| Compound | Symmetry | Functional | Remark | Energy of mixing from Ag2Te and Ag2Se in the P212121 structure [meV/atom] |
|---|---|---|---|---|
| Ag4TeSe | P21 | B3LYP | doubtful: it includes the strain energy of another functional's geometry | 3.105 |
| Ag8Te3Se | P1 | B3LYP | doubtful: it includes the strain energy of another functional's geometry | 2.401 |